DFT results

* reaction TiF₄* + SiH₃* → TiF₃* + SiH₃F* on Si/Ti-terminated C54-TiSi₂(131) (axes a < b < c): harmonic transition-state theory on optB88-vdW//rev-vdW-DF2 (remark: the same calculation in rev-vdW-DF2 missed its lab check on barriers) common logarithm of the rate constant of the forward reaction in s⁻¹ per site, at 200 °C and unit coverages 1.7, common logarithm of the rate constant of the forward reaction in s⁻¹ per site, at 300 °C and unit coverages 3.7, common logarithm of the rate constant of the forward reaction in s⁻¹ per site, at 400 °C and unit coverages 5.2, log10 of the reverse reaction rate per site in s⁻¹ at unit coverages and 300 °C 5.3
* dissociation of adsorbed Mo(NH₃)I₂ into adsorbed Mo(NH₂)I₂ and H on Mo/N-terminated β-Mo₂N(001): harmonic transition-state theory on optB88-vdW//rev-vdW-DF2 (remark: the same calculation in rev-vdW-DF2 missed its lab check on barriers; the barrier may be too low, as DFT didn't follow the whole path) log10 k_fwd (s⁻¹) at 200 °C 3.0, log10 k_fwd (s⁻¹) at 300 °C 4.8, log10 k_fwd (s⁻¹) at 400 °C 6.0
* decomposition of surface-bound MoCl₅ to surface-bound MoCl₄ and Cl on Mo(110) with 5.3 coadsorbed CO per nm², 1.12 nm² surface supercell: harmonic transition-state theory on rev-vdW-DF2 (remark: this method missed its lab check on clean surfaces' barriers; an adsorbed state may be short-lived; it may split as it lands; may be too fast, as any rise to the separated fragments isn't counted) log10 k_fwd (s⁻¹) at 200 °C 10.7, log10 k_fwd (s⁻¹) at 300 °C 11.0, log10 k_fwd (s⁻¹) at 400 °C 11.2
* IrO(acac)* → IrO* + acac* on Ir(100), acac: acetylacetonate: harmonic transition-state theory on rev-vdW-DF2 (remark: this method missed its lab check on barriers; the barrier may be too low, as DFT didn't follow the whole path) log10 k_fwd (s⁻¹) at 200 °C 2.1, log10 k_fwd (s⁻¹) at 300 °C 4.1, log10 k_fwd (s⁻¹) at 400 °C 5.5, log10 of the reverse reaction rate per site in s⁻¹ at unit coverages and 300 °C -5.6
* reaction RuCp2* + O* → Ru(Cp)* + cyclo[CH(O)CHCHCHCH]* on Ru(10-15) precovered with 8.9 O per nm², 1.69 nm² surface supercell: harmonic transition-state theory on RPBE//rev-vdW-DF2 (remark: the layer rearranges into a higher form than its reference, and a lower one may exist; an adsorbate's ring lies on the surface, and has nearly left its metal; the layer rearranges into a lower form than its reference; the layer has a lower arrangement that the search missed; the barrier may be far too high, as the path may not begin at the reactant's lowest pose; the search may have missed a lower arrangement of the layer; the barrier may be too low, as DFT didn't follow the whole path; a lower path may have been missed; only an estimate, as no saddle converged; may be too fast, as any rise to the separated fragments isn't counted) common logarithm of the rate constant of the forward reaction in s⁻¹ per site, at 200 °C and unit coverages 0.6, common logarithm of the rate constant of the forward reaction in s⁻¹ per site, at 300 °C and unit coverages 2.9, common logarithm of the rate constant of the forward reaction in s⁻¹ per site, at 400 °C and unit coverages 4.4
* the reaction RhCl(PF3)2* → RhCl(PF3)* + PF3* on Rh(111) precovered with 11.4 Al per nm², 1.57 nm² cell: harmonic transition-state theory on optB88-vdW//rev-vdW-DF2 (remark: the same calculation in rev-vdW-DF2 missed its lab check on clean surfaces' barriers; the surface itself rearranges; the layer rearranges into a lower form than its reference; an adsorbed state may be short-lived; it may split as it lands; counts from the reactant's rearranged layer; the top may be too high, as its layer is in a higher form than the reactant's; the search may have missed a lower arrangement of the layer; may be too fast, as any rise to the separated fragments isn't counted) log10 k_fwd (s⁻¹) at 200 °C 1.6, log10 k_fwd (s⁻¹) at 300 °C 3.6, log10 k_fwd (s⁻¹) at 400 °C 5.1
* the reaction CH3CHC* → CH2CHC* + H* on Al-terminated D023-ZrAl3(110): harmonic transition-state theory on r²SCAN+rVV10//rev-vdW-DF2 (remark: the same calculation in rev-vdW-DF2 missed its lab check on barriers) log10 k_fwd (s⁻¹) at 200 °C 1.1, log10 k_fwd (s⁻¹) at 300 °C 3.1, log10 k_fwd (s⁻¹) at 400 °C 4.6, log10 of the reverse reaction rate per site in s⁻¹ at unit coverages and 300 °C 3.7
* reaction Ni(acac)2* → Ni(acac)* + acac* on Ni/Si-terminated NiSi(111) precovered with 7.8 Ni per nm², 1.54 nm² cell, acac: acetylacetonate: harmonic transition-state theory on RPBE//rev-vdW-DF2 (remark: the surface itself rearranges; DFT didn't follow the whole path; may be too fast, as any rise to the separated fragments isn't counted) log10 k_fwd (s⁻¹) at 200 °C 8.9, log10 k_fwd (s⁻¹) at 300 °C 9.7, log10 k_fwd (s⁻¹) at 400 °C 10.3, log10 γ at 300 °C, γ = reaction probability per gas-surface collision -8.3
* Si–H bond scission in SiH* to give Si* and H* on Co/Si-terminated CoSi₂(110): harmonic transition-state theory on RPBE//rev-vdW-DF2 log10 k_fwd (s⁻¹) at 200 °C 6.4, log10 k_fwd (s⁻¹) at 300 °C 7.6, log10 k_fwd (s⁻¹) at 400 °C 8.5, log10 of the reverse reaction rate per site in s⁻¹ at unit coverages and 300 °C 11.2
* the reaction Al(CH3CH(CH2)CH3)2(Me-amd)* → Al(CH3CH(CH2)CH3)(Me-amd)* + CH3CH(CH2)CH3* on Al/Cu-terminated θ-CuAl2(101), Me-amd: N,N'-dimethylacetamidinate: harmonic transition-state theory on r²SCAN+rVV10//rev-vdW-DF2 (remark: the same calculation in rev-vdW-DF2 missed its lab check on barriers) log10 k_fwd (s⁻¹) at 200 °C 9.5, log10 k_fwd (s⁻¹) at 300 °C 10.1, log10 k_fwd (s⁻¹) at 400 °C 10.4, log10 of the reverse reaction rate per site in s⁻¹ at unit coverages and 300 °C 4.1, log10 γ at 300 °C, γ = reaction probability per gas-surface collision 0.0
* reaction Hf(MeCp)* → Hf* + (MeCp)* on Hf/N-terminated HfN(100): harmonic transition-state theory on rev-vdW-DF2 (remark: this method missed its lab check on barriers; DFT didn't follow the whole path) log10 k_fwd (s⁻¹) at 200 °C -0.5, log10 k_fwd (s⁻¹) at 300 °C 1.7, log10 k_fwd (s⁻¹) at 400 °C 3.3, log10 of the reverse reaction rate per site in s⁻¹ at unit coverages and 300 °C 11.3
* formation of cyclo[CCHCH(O)CHCHCH]* and H* from cyclo[CH(O)CHCHCHCHCH]* on the W(110) facet: harmonic transition-state theory on optB88-vdW//rev-vdW-DF2 (remark: the same calculation in rev-vdW-DF2 missed its lab check on barriers) log10 k_fwd (s⁻¹) at 200 °C 7.1, log10 k_fwd (s⁻¹) at 300 °C 8.1, log10 k_fwd (s⁻¹) at 400 °C 8.9, log10 of the reverse reaction rate per site in s⁻¹ at unit coverages and 300 °C 3.3
* the reaction SiHI3* → SiI3* + H* on Si-terminated hexagonal MoSi2(10-11): harmonic transition-state theory on rev-vdW-DF2 (remark: this method missed its lab check on barriers; the saddle is mainly another motion than the bond's breaking; further bonds break past the saddle) log10 k_fwd (s⁻¹) at 200 °C 12.2, log10 k_fwd (s⁻¹) at 300 °C 12.3, log10 k_fwd (s⁻¹) at 400 °C 12.4, log10 γ at 300 °C, γ = reaction probability per gas-surface collision -0.1
* the reaction CH3I* → CH3* + I* on Si-terminated HfSi(210) (axes b < c < a): harmonic transition-state theory on optB88-vdW//rev-vdW-DF2 (remark: the same calculation in rev-vdW-DF2 missed its lab check on barriers) log10 k_fwd (s⁻¹) at 200 °C 6.7, log10 k_fwd (s⁻¹) at 300 °C 7.7, log10 k_fwd (s⁻¹) at 400 °C 8.4, log10 of the reverse reaction rate per site in s⁻¹ at unit coverages and 300 °C -0.2, log10 γ at 300 °C, γ = reaction probability per gas-surface collision 0.0
* H-transfer step from adsorbed CH₃NH₂ to the Pt(111) surface, CH₃NH₂* → CH₃NH* + H*: harmonic transition-state theory on RPBE//rev-vdW-DF2 log10 k_fwd (s⁻¹) at 200 °C 0.9, log10 k_fwd (s⁻¹) at 300 °C 3.0, log10 k_fwd (s⁻¹) at 400 °C 4.6, log10 of the reverse reaction rate per site in s⁻¹ at unit coverages and 300 °C 8.6, log10 γ at 300 °C, γ = reaction probability per gas-surface collision -8.8